Computed values

compound	space group	system	method	remark	result	expt.
PtPdS4	-	two-dimensional structure, under an in-plane biaxial strain of -1.5%	PBE0@PBE	-	theoretical direct band gap 2.779 eV	-
hexagonal MoReTe4	No. 187	-	DFT (PBEsol)	-	magnetic moment 0.09 μ_B/atom	-
NbWCN	Pmm2	-	DFT (PBE)	-	cell volume per atom 10.8 A^3/atom	-
HgZn3S3Te	Cm	-	MACE-MPA-0 (machine-learned potential)	without LO-TO splitting	highest phonon wavenumber at q = 0 (without LO–TO splitting) 275 cm⁻¹	-
cubic BaTiO3	No. 221	+2% [111] uniaxial strain	r²SCANh	-	theoretical band-gap energy 2.74 eV	unstrained BaTiO3 (Pm-3m): band gap 3.41 eV (thermal gap from high-temperature equilibrium conductivity (above 600 C), conductivity minimum vs PO2)
monoclinic Ga3Al5N3As5	No. 8	+0.5% biaxial strain parallel to (100)	DFT (PBEsol)	-	cell volume per atom 18.6 A^3/atom	-
orthorhombic Ga3PAs2	No. 44	shear strain of +2.25% between the [010] and [100] directions	GLLB-SC	-	theoretical direct band gap 1.553 eV	-
RuNiAl2	P4/mmm	+2% biaxial strain in the (110) plane	RPBE	-	theoretical band-gap energy 0.00 eV	-